Computed values

Compound; Space group; System; Method; Remark; Result; experimental value
Ru4LaP12; Im-3; Co substitutional on Ru (CoRu), 1-in-8 replacement; r²SCAN; -; substitution energy 0.22 eV; -
Ga-I; -; -; PBE+rVV10L; doubtful; mean Fermi velocity 7.213 10⁵ m/s; -
BiAsSeTe2; -; free-standing 2D crystal; revTPSS; doubtful; ionization potential 5.60 eV; -
rock-salt CsCl; -; (001) facet, slab thickness = 3.4 Å; PBE+D3; -; ionization potential 5.15 eV; CsCl (Pm-3m): ionisation energy 7.71 eV (photoelectric threshold)